Calculations on the Mo–N complex (Mo(In)–N(O)) in bixbyite In₂O₃ (charge +1, spin 1/2, on the In site with 6 O at a mean 2.19 Å, about C1 symmetry, nucleus: Mo with 1 N at 1.76 Å and 5 O at 1.99 to 2.21 Å, part of the defect and with the most spin) with PBEsol on HSE06 geometries (remark: transition-metal guests' couplings missed their lab check; not a gapped ground state in this method; the orbital term is left out, and may be large) yield an a_iso for molybdenum-95 of 42.3 MHz and an anisotropic ⁹⁵Mo hyperfine constant b (A∥ = a + 2b) of 23.0 MHz.